First-principles data

* tetragonal TiSrO3, vanadium dopant on a Ti site, charge 0, spin 1/2, about C1 symmetry, nucleus: V with 6 O at 1.75 to 2.02 Å, part of the defect and with the most spin: PBEsol on HSE06 geometries (remark: not checked against measurements; some of the distortion may be the host's own) quadrupole coupling eQVzz/h of ⁵¹V -2.24 MHz
* wurtzite AlN (space group P63mc), vanadium (V, which isn't a vacancy) on Al's site, charge 0, spin 1, about C3v symmetry, nucleus: V with 4 N at 1.96 to 2.01 Å, part of the defect and with the most spin: r2SCAN on HSE06 geometries (remark: not checked against measurements) quadrupole coupling eQVzz/h of ⁵¹V -0.18 MHz
* 4H-SiC (space group P63mc), F dopant on a C site paired with a vanadium dopant on a Si site, 4H polytype, charge 0, spin 1, on the hexagonal site of Si and the quasi-cubic site of C, about Cs symmetry, nucleus: V with 1 F at 1.95 Å and 3 C at 1.99 to 2.01 Å, part of the defect and with the most spin: DD-PBE0 on HSE06 geometries (remark: not checked against measurements) quadrupole coupling eQVzz/h of ⁵¹V -4.88 MHz
* β-Si3N4 (space group P63/m), vanadium (V, which isn't a vacancy) on Si's site, charge -2, spin 3/2, about Cs symmetry, nucleus: V with 4 N at 1.98 to 2.00 Å, part of the defect and with the most spin: r2SCAN on HSE06 geometries (remark: not checked against measurements) quadrupole coupling eQVzz/h of ⁵¹V 8.09 MHz